Calculated properties

Q: What does r2SCAN give for SiGe (F-43m) with Mn on 3.12% of the Ge sites (7.3×10²⁰ cm⁻³) (ordered alloy, periodic array of neutral dopants, at the undoped r2SCAN lattice, no spin-orbit coupling) (remark: not checked against measurements; its carriers are neither clearly free nor bound; the valence band edge is ill-defined)?
A: The calculated mean energy of the majority-spin Mn d level in the gap (above the valence band edge) is 0.020 eV, the calculated bottom of the majority-spin Mn d level in the gap (above the valence band edge) is -0.23 eV, the calculated top of the majority-spin Mn d level in the gap (above the valence band edge) is 0.39 eV, the filling of the majority-spin Mn d level in the gap is 72 % and the share on Mn of the majority-spin Mn d level in the gap is 28 %.